Simulation summary

When FrLiAm2O4 (Cmcm) is calculated with r2SCAN meta-GGA, the plasma frequency is 0.29 eV, the rms Fermi velocity is 0.67 ×10⁵ m/s, the resistivity times mean free path is 445 ×10⁻¹⁶ Ω m², the lowest plasma frequency is 0.23 eV, the highest plasma frequency is 0.35 eV and the resistivity times mean free path along best axis is 378 ×10⁻¹⁶ Ω m². When Y6SbS5 (C2/m) is calculated with r2SCAN meta-GGA, the plasma frequency is 3.81 eV, the rms Fermi velocity is 5.52 ×10⁵ m/s, the resistivity times mean free path is 20.0 ×10⁻¹⁶ Ω m², the lowest plasma frequency is 3.37 eV, the highest plasma frequency is 4.05 eV and the resistivity times mean free path along best axis is 18.4 ×10⁻¹⁶ Ω m². We ran r2SCAN meta-GGA on Co9Si4B2 (I-42m) and found that its plasma frequency is 2.90 eV, its rms Fermi velocity is 3.41 ×10⁵ m/s, its resistivity times mean free path is 21.4 ×10⁻¹⁶ Ω m², its lowest plasma frequency is 2.05 eV, its highest plasma frequency is 4.11 eV and its resistivity times mean free path along best axis is 11.8 ×10⁻¹⁶ Ω m². We ran r2SCAN meta-GGA on YTiIr2Ga (I-4m2) and found that its plasma frequency is 3.75 eV, its rms Fermi velocity is 4.09 ×10⁵ m/s, its resistivity times mean free path is 15.0 ×10⁻¹⁶ Ω m², its lowest plasma frequency is 3.29 eV, its highest plasma frequency is 3.96 eV and its resistivity times mean free path along best axis is 13.0 ×10⁻¹⁶ Ω m². When MgTa2B6 (P6/mmm) is calculated with r2SCAN meta-GGA, the plasma frequency is 4.67 eV, the rms Fermi velocity is 7.25 ×10⁵ m/s, the resistivity times mean free path is 17.3 ×10⁻¹⁶ Ω m², the lowest plasma frequency is 3.83 eV, the highest plasma frequency is 5.04 eV and the resistivity times mean free path along best axis is 15.3 ×10⁻¹⁶ Ω m². When Ba2Ga5Al3 (P-4m2) is calculated with r2SCAN meta-GGA, the plasma frequency is 3.66 eV, the rms Fermi velocity is 7.10 ×10⁵ m/s, the resistivity times mean free path is 28.4 ×10⁻¹⁶ Ω m², the lowest plasma frequency is 2.12 eV, the highest plasma frequency is 4.23 eV and the resistivity times mean free path along best axis is 22.1 ×10⁻¹⁶ Ω m². We ran r2SCAN meta-GGA on Rh4AgZnGa2 (P4/mmm) and found that its plasma frequency is 5.68 eV, its rms Fermi velocity is 5.95 ×10⁵ m/s, its resistivity times mean free path is 9.89 ×10⁻¹⁶ Ω m², its lowest plasma frequency is 5.58 eV, its highest plasma frequency is 5.73 eV and its resistivity times mean free path along best axis is 9.63 ×10⁻¹⁶ Ω m². When Ir3Zn5 (Cmmm) is calculated with r2SCAN meta-GGA, the plasma frequency is 4.63 eV, the rms Fermi velocity is 5.66 ×10⁵ m/s, the resistivity times mean free path is 13.9 ×10⁻¹⁶ Ω m², the lowest plasma frequency is 3.93 eV, the highest plasma frequency is 5.04 eV and the resistivity times mean free path along best axis is 12.1 ×10⁻¹⁶ Ω m². When Y2CoRhGa4 (Amm2) is calculated with r2SCAN meta-GGA, the plasma frequency is 2.50 eV, the rms Fermi velocity is 2.52 ×10⁵ m/s, the resistivity times mean free path is 22.6 ×10⁻¹⁶ Ω m², the lowest plasma frequency is 2.34 eV, the highest plasma frequency is 2.70 eV and the resistivity times mean free path along best axis is 18.8 ×10⁻¹⁶ Ω m². We ran r2SCAN meta-GGA on YIrGe (P-62m) and found that its plasma frequency is 4.30 eV, its rms Fermi velocity is 6.89 ×10⁵ m/s, its resistivity times mean free path is 19.5 ×10⁻¹⁶ Ω m², its lowest plasma frequency is 1.59 eV, its highest plasma frequency is 7.10 eV and its resistivity times mean free path along best axis is 7.56 ×10⁻¹⁶ Ω m². We ran r2SCAN meta-GGA on CaIrZn (Imma) and found that its plasma frequency is 3.71 eV, its rms Fermi velocity is 3.84 ×10⁵ m/s, its resistivity times mean free path is 16.1 ×10⁻¹⁶ Ω m², its lowest plasma frequency is 3.20 eV, its highest plasma frequency is 4.07 eV and its resistivity times mean free path along best axis is 14.6 ×10⁻¹⁶ Ω m². When Ru2VIn (P4/mmm) is calculated with r2SCAN meta-GGA, the plasma frequency is 3.08 eV, the rms Fermi velocity is 3.31 ×10⁵ m/s, the resistivity times mean free path is 21.1 ×10⁻¹⁶ Ω m², the lowest plasma frequency is 2.06 eV, the highest plasma frequency is 3.48 eV and the resistivity times mean free path along best axis is 16.2 ×10⁻¹⁶ Ω m². When La4Pd3Sb8 (P-4m2) is calculated with r2SCAN+rVV10, the plasma frequency is 3.36 eV, the rms Fermi velocity is 4.17 ×10⁵ m/s, the resistivity times mean free path is 20.5 ×10⁻¹⁶ Ω m², the lowest plasma frequency is 1.02 eV, the highest plasma frequency is 4.05 eV and the resistivity times mean free path along best axis is 14.2 ×10⁻¹⁶ Ω m². When Ta3MoSe2S6 (Imm2) is calculated with r2SCAN+rVV10, the plasma frequency is 1.25 eV, the rms Fermi velocity is 2.09 ×10⁵ m/s, the resistivity times mean free path is 73.7 ×10⁻¹⁶ Ω m², the lowest plasma frequency is 0.21 eV, the highest plasma frequency is 1.74 eV and the resistivity times mean free path along best axis is 40.7 ×10⁻¹⁶ Ω m². We ran r2SCAN+rVV10 on CaLaCo (C2/m) and found that its plasma frequency is 1.82 eV, its rms Fermi velocity is 2.22 ×10⁵ m/s, its resistivity times mean free path is 35.9 ×10⁻¹⁶ Ω m², its lowest plasma frequency is 1.38 eV, its highest plasma frequency is 2.16 eV and its resistivity times mean free path along best axis is 26.0 ×10⁻¹⁶ Ω m². We ran r2SCAN meta-GGA on Fe5Ni2 (I4/mmm) and found that its plasma frequency is 6.11 eV, its rms Fermi velocity is 4.42 ×10⁵ m/s, its resistivity times mean free path is 8.55 ×10⁻¹⁶ Ω m², its lowest plasma frequency is 5.78 eV, its highest plasma frequency is 6.27 eV and its resistivity times mean free path along best axis is 7.10 ×10⁻¹⁶ Ω m². When HfCuAl (P-6m2) is calculated with r2SCAN meta-GGA, the plasma frequency is 4.21 eV, the rms Fermi velocity is 4.91 ×10⁵ m/s, the resistivity times mean free path is 14.0 ×10⁻¹⁶ Ω m², the lowest plasma frequency is 4.03 eV, the highest plasma frequency is 4.55 eV and the resistivity times mean free path along best axis is 11.7 ×10⁻¹⁶ Ω m². When Ba2PdAu3In4 (P-4m2) is calculated with r2SCAN meta-GGA, the plasma frequency is 4.21 eV, the rms Fermi velocity is 5.74 ×10⁵ m/s, the resistivity times mean free path is 16.8 ×10⁻¹⁶ Ω m², the lowest plasma frequency is 3.45 eV, the highest plasma frequency is 4.54 eV and the resistivity times mean free path along best axis is 14.1 ×10⁻¹⁶ Ω m². We ran r2SCAN+rVV10 on Th5GeSe4 (Immm) and found that its plasma frequency is 4.49 eV, its rms Fermi velocity is 5.68 ×10⁵ m/s, its resistivity times mean free path is 14.7 ×10⁻¹⁶ Ω m², its lowest plasma frequency is 4.20 eV, its highest plasma frequency is 4.62 eV and its resistivity times mean free path along best axis is 13.3 ×10⁻¹⁶ Ω m². When CaPt2In3 (Pn-3m) is calculated with r2SCAN meta-GGA, the plasma frequency is 4.17 eV, the rms Fermi velocity is 5.10 ×10⁵ m/s and the resistivity times mean free path is 16.7 ×10⁻¹⁶ Ω m². When Sr2Ir2Zn3Ga (Cm) is calculated with r2SCAN meta-GGA, the plasma frequency is 3.67 eV, the rms Fermi velocity is 4.61 ×10⁵ m/s, the resistivity times mean free path is 19.0 ×10⁻¹⁶ Ω m², the lowest plasma frequency is 2.36 eV, the highest plasma frequency is 4.31 eV and the resistivity times mean free path along best axis is 14.9 ×10⁻¹⁶ Ω m². We ran r2SCAN meta-GGA on TiNbSn2Sb2 (P4mm) and found that its plasma frequency is 2.61 eV, its rms Fermi velocity is 4.12 ×10⁵ m/s, its resistivity times mean free path is 30.7 ×10⁻¹⁶ Ω m², its lowest plasma frequency is 1.36 eV, its highest plasma frequency is 3.05 eV and its resistivity times mean free path along best axis is 22.8 ×10⁻¹⁶ Ω m². We ran r2SCAN meta-GGA on Ce5Fe2B6 (R-3m) and found that its plasma frequency is 1.38 eV, its rms Fermi velocity is 1.07 ×10⁵ m/s, its resistivity times mean free path is 31.7 ×10⁻¹⁶ Ω m², its lowest plasma frequency is 0.69 eV, its highest plasma frequency is 1.62 eV and its resistivity times mean free path along best axis is 23.6 ×10⁻¹⁶ Ω m². When CaPd15Bi4 (P4/mmm) is calculated with r2SCAN meta-GGA, the plasma frequency is 2.72 eV, the rms Fermi velocity is 3.29 ×10⁵ m/s, the resistivity times mean free path is 25.3 ×10⁻¹⁶ Ω m², the lowest plasma frequency is 1.79 eV, the highest plasma frequency is 3.09 eV and the resistivity times mean free path along best axis is 19.9 ×10⁻¹⁶ Ω m². When Rh2PdPt (P4mm) is calculated with r2SCAN meta-GGA, the plasma frequency is 6.59 eV, the rms Fermi velocity is 3.97 ×10⁵ m/s, the resistivity times mean free path is 5.14 ×10⁻¹⁶ Ω m², the lowest plasma frequency is 5.91 eV, the highest plasma frequency is 6.91 eV and the resistivity times mean free path along best axis is 4.63 ×10⁻¹⁶ Ω m². We ran r2SCAN meta-GGA on Zr4FeSi (P4/mcc) and found that its plasma frequency is 2.43 eV, its rms Fermi velocity is 2.82 ×10⁵ m/s, its resistivity times mean free path is 26.8 ×10⁻¹⁶ Ω m², its lowest plasma frequency is 1.90 eV, its highest plasma frequency is 3.24 eV and its resistivity times mean free path along best axis is 17.1 ×10⁻¹⁶ Ω m². We ran r2SCAN meta-GGA on ordered Hf3In0.5Ga0.5 (P4/mmm) and found that its plasma frequency is 3.42 eV, its rms Fermi velocity is 3.65 ×10⁵ m/s, its resistivity times mean free path is 15.9 ×10⁻¹⁶ Ω m², its lowest plasma frequency is 3.31 eV, its highest plasma frequency is 3.48 eV and its resistivity times mean free path along best axis is 15.3 ×10⁻¹⁶ Ω m². We ran r2SCAN meta-GGA on Rh2AuGa (P4/mmm) and found that its plasma frequency is 5.73 eV, its rms Fermi velocity is 5.20 ×10⁵ m/s, its resistivity times mean free path is 8.40 ×10⁻¹⁶ Ω m², its lowest plasma frequency is 4.47 eV, its highest plasma frequency is 6.27 eV and its resistivity times mean free path along best axis is 6.96 ×10⁻¹⁶ Ω m². We ran r2SCAN meta-GGA on Hf2ZrPtAu2Al3 (Amm2) and found that its plasma frequency is 2.72 eV, its rms Fermi velocity is 4.21 ×10⁵ m/s, its resistivity times mean free path is 29.2 ×10⁻¹⁶ Ω m², its lowest plasma frequency is 2.16 eV, its highest plasma frequency is 3.42 eV and its resistivity times mean free path along best axis is 19.2 ×10⁻¹⁶ Ω m². When OsGe2 (C2/m) is calculated with r2SCAN meta-GGA, the plasma frequency is 0.77 eV, the rms Fermi velocity is 2.00 ×10⁵ m/s, the resistivity times mean free path is 185 ×10⁻¹⁶ Ω m², the lowest plasma frequency is 0.47 eV, the highest plasma frequency is 1.07 eV and the resistivity times mean free path along best axis is 106 ×10⁻¹⁶ Ω m². We ran r2SCAN meta-GGA on Ca2Ni16Zn (R3m) and found that its plasma frequency is 3.24 eV, its rms Fermi velocity is 2.30 ×10⁵ m/s, its resistivity times mean free path is 15.8 ×10⁻¹⁶ Ω m², its lowest plasma frequency is 3.09 eV, its highest plasma frequency is 3.31 eV and its resistivity times mean free path along best axis is 15.1 ×10⁻¹⁶ Ω m². We ran r2SCAN meta-GGA on NiTi3S6 (P-31c) and found that its plasma frequency is 1.98 eV, its rms Fermi velocity is 2.49 ×10⁵ m/s, its resistivity times mean free path is 33.3 ×10⁻¹⁶ Ω m², its lowest plasma frequency is 1.77 eV, its highest plasma frequency is 2.07 eV and its resistivity times mean free path along best axis is 31.3 ×10⁻¹⁶ Ω m².